Calculated properties

A-type La2O3(0001) surface (t_film = 6.0 Å) was studied in DFT (PBEsol), where its EA equals 1.72 eV. Experiment gives La2O3 (P-3m1) an electron affinity of 1.9 eV. Al2S3(10-11) surface (space group #167) (t_film = 5.0 Å) was studied in HSEsol, where its EA equals 4.00 eV. AgGaSeTe(11-20) surface (space group #156) (t_film = 3.8 Å) was studied in PBE+D3(BJ), where its EA equals 3.90 eV. A nanosheet of AlB2N3 was studied in DFT (r2SCAN), where its EA equals 1.29 eV. Within HSE06@PBE, BaCO3(11-20) surface (space group #160) (t_film = 10.8 Å) is found to have an EA of 0.98 eV. scheelite ZrGeO4(001) surface (t_film = 7.9 Å) was studied in DFT (LDA), where its EA equals 4.12 eV. Within HSE06@PBE, a nanosheet of BN (space group #187) (3 monolayers) is found to have an EA of 0.89 eV. Experimentally, BN (cubic, F-43m) has an electron affinity of -0.3 eV. cubic GaN(110) surface (t_film = 8.0 Å) was studied in vdW-DF-cx, where its EA equals 4.47 eV. Experiment gives GaN (P63mc) an electron affinity of 4.06 eV (approximate). A nanosheet of BiSbSe3 (space group #160) (2 monolayers) was studied in PBE+D3(BJ) (remark: doubtful), where its EA equals 5.04 eV. A nanosheet of ordered GeS0.5Se0.5 (space group #26) (2 monolayers) was studied in HSE06@PBE (remark: doubtful), where its EA equals 3.21 eV. The (11-20) surface of CdHgZn3S5 (space group R3m) (3.9 Å film) was studied in rev-vdW-DF2, where its EA equals 3.79 eV. A nanosheet of ordered W0.5Mo0.5S1.5Se0.5 (space group #8) (1 monolayer) was studied in rev-vdW-DF2 (remark: doubtful), where its EA equals 4.45 eV.